{"formula": "gaseous CoCl2(NCMe)", "case": "name: (acetonitrile)dichlorocobalt", "xc": "B2GP-PLYP-D3(BJ)//ωB97X-D3(BJ)", "remark": "not checked against measurements", "IP_vert [eV]": 9.32, "first adiabatic ionization energy [eV]": 8.94, "electron affinity at the fixed neutral geometry [eV]": 1.66, "adiabatic EA with the anion optimized to a complex of weakly interacting fragments [eV]": 2.26, "vertical photodetachment energy of the anion (loosely associated fragments) [eV]": 3.36}
{"formula": "MoOCl4(ads) on Si-precovered Mo(110) with an Si areal density of 10.7 × 10^14 cm⁻²", "case": "1.12 nm² cell", "xc": "RPBE//rev-vdW-DF2", "remark": "the same calculation in rev-vdW-DF2 missed its lab check on clean surfaces; the surface itself rearranges; an adsorbed state may be short-lived; it may split as it lands; a ligand has nearly left the adsorbed molecule", "ΔE_ads (negative for stable adsorption) [eV]": -1.32, "adsorption energy relative to that on the clean surface (positive = destabilized) [eV]": 2.57}